ordered Si$_{0.5}$Ge$_{0.25}$Sn$_{0.25}$ (P3m1), at a pressure of 0.5 GPa by OFR2 -> D(E) averaged from about 0.2 eV below to about 0.2 eV above E$_{F}$ 0.098 states/eV per atom
SeSiY$_{2}$ (P4/mmm) by PBEsol+SOC -> D(E) averaged from about 0.2 eV below to about 0.2 eV above E$_{F}$ 0.218 states/eV per atom, ⟨v$_{F}$⟩ 5.381 10⁵ m/s
Mg2RuIn (Imm2) by HSE -> D(E) averaged from about 0.2 eV below to about 0.2 eV above E$_{F}$ 0.171 states/eV per atom, ⟨v$_{F}$⟩ 7.506 10⁵ m/s
HfRu$_{3}$Ta$_{2}$ (P4/mmm), at the lattice parameters of HfZr$_{2}$Ru$_{3}$ by GGA-PBEsol -> D(E) averaged from about 0.2 eV below to about 0.2 eV above E$_{F}$ 1.252 states/eV per atom, orientationally averaged unscreened plasma frequency 4.512 eV, ħω_p,ab 4.849 eV, intraband plasma frequency ω$_{p}$ (E ∥ c) 3.750 eV, ρ × λ (directional average) 8.822 10⁻¹⁶ Ω m², bulk resistivity × MFP, basal plane 7.586 10⁻¹⁶ Ω m²
Au$_{4}$RhSc (C2/m) by HSE -> D(E) averaged from about 0.2 eV below to about 0.2 eV above E$_{F}$ 0.395 states/eV per atom
AlCuMg (Cmcm) by GAM (remark: doubtful: it relaxed to a cell whose proportions differ from the given one's by over 8%) -> D(E) averaged from about 0.2 eV below to about 0.2 eV above E$_{F}$ 0.356 states/eV per atom
1T-NbTe$_{2}$, +0.75% [11-20] uniaxial strain by r²SCAN+D3(BJ) -> D(E) averaged from about 0.2 eV below to about 0.2 eV above E$_{F}$ 0.632 states/eV per atom, ⟨v$_{F}$⟩ 4.516 10⁵ m/s, strain energy E$_{s}$ 0.426 meV per atom, uniaxial stress (+ tensile, − compressive) 0.705 GPa
HfRuSn (F-43m) by GGA-PBEsol -> D(E) averaged from about 0.2 eV below to about 0.2 eV above E$_{F}$ 1.439 states/eV per atom, ⟨v$_{F}$⟩ 2.888 10⁵ m/s, orientationally averaged unscreened plasma frequency 4.452 eV, ρ × λ (directional average) 8.735 10⁻¹⁶ Ω m²
HfTe (P-6m2), at a pressure of 2 GPa by rev-vdW-DF2 -> D(E) averaged from about 0.2 eV below to about 0.2 eV above E$_{F}$ 0.125 states/eV per atom
A15 IrNb$_{3}$, +0.5% (001) biaxial strain by r²SCAN -> D(E) averaged from about 0.2 eV below to about 0.2 eV above E$_{F}$ 0.563 states/eV per atom, strain energy E$_{s}$ 1.344 meV per atom, direction-averaged in-plane stress σ$_{ip}$ (positive for tension) 2.490 GPa
NiSiY$_{2}$ (Amm2) by GGA-PBEsol -> D(E) averaged from about 0.2 eV below to about 0.2 eV above E$_{F}$ 0.853 states/eV per atom, ⟨v$_{F}$⟩ 2.263 10⁵ m/s, Hill-averaged shear modulus G$_{H}$ 36.06 GPa, VRH Young's modulus 94.39 GPa, Poisson's ratio ν$_{H}$ in the Hill approximation 0.309, longitudinal sound speed in the polycrystalline material 4.946 km/s
ordered MoSi$_{0.5}$Ge$_{0.5}$ (Amm2) by LAK -> D(E) averaged from about 0.2 eV below to about 0.2 eV above E$_{F}$ 0.517 states/eV per atom
AsCdSb (P3m1) by HSE -> D(E) averaged from about 0.2 eV below to about 0.2 eV above E$_{F}$ 0.318 states/eV per atom, ⟨v$_{F}$⟩ 9.116 10⁵ m/s
Al$_{2}$Hf$_{3}$Li (P4/mmm) by HSE -> D(E) averaged from about 0.2 eV below to about 0.2 eV above E$_{F}$ 0.595 states/eV per atom
Ni$_{2}$Sn (Pmmn) by DFT-LDA -> D(E) averaged from about 0.2 eV below to about 0.2 eV above E$_{F}$ 0.475 states/eV per atom
HfZrCSb (P-6m2) by HSE03+SOC -> D(E) averaged from about 0.2 eV below to about 0.2 eV above E$_{F}$ 0.426 states/eV per atom
cubic BaFeO$_{3}$ (Pm-3m), -1.2% (111) biaxial strain by DFT-LDA -> D(E) averaged from about 0.2 eV below to about 0.2 eV above E$_{F}$ 0.248 states/eV per atom, spin polarization near E$_{F}$ -30.00 %, maximum local spin moment 2.652 μB, strain energy E$_{s}$ 4.600 meV per atom, direction-averaged in-plane stress σ$_{ip}$ (positive for tension) -5.088 GPa
PdPtScY (Amm2) by DFT-LDA -> D(E) averaged from about 0.2 eV below to about 0.2 eV above E$_{F}$ 0.696 states/eV per atom, ⟨v$_{F}$⟩ 4.138 10⁵ m/s
BW$_{2}$ (I4/mcm), +0.75% (110) biaxial strain by GGA-PBEsol -> D(E) averaged from about 0.2 eV below to about 0.2 eV above E$_{F}$ 0.570 states/eV per atom, strain energy E$_{s}$ 2.592 meV per atom, direction-averaged in-plane stress σ$_{ip}$ (positive for tension) 4.558 GPa
Zr3NiAuCuAl3 (P-6) by SCAN -> D(E) averaged from about 0.2 eV below to about 0.2 eV above E$_{F}$ 0.403 states/eV per atom
OsTi$_{3}$ (Immm) by HSE -> D(E) averaged from about 0.2 eV below to about 0.2 eV above E$_{F}$ 0.759 states/eV per atom, ⟨v$_{F}$⟩ 3.116 10⁵ m/s
CaLu2AlO (P4/mmm), fixed CaY2AlO cell by LAK -> D(E) averaged from about 0.2 eV below to about 0.2 eV above E$_{F}$ 0.526 states/eV per atom
Cu$_{3}$Ni (I4/mmm) by DFT-LDA -> D(E) averaged from about 0.2 eV below to about 0.2 eV above E$_{F}$ 0.458 states/eV per atom, ⟨v$_{F}$⟩ 5.514 10⁵ m/s
GeIn$_{5}$ (Cmmm), at the lattice parameters of In$_{5}$Sn by GGA-PBEsol -> D(E) averaged from about 0.2 eV below to about 0.2 eV above E$_{F}$ 0.487 states/eV per atom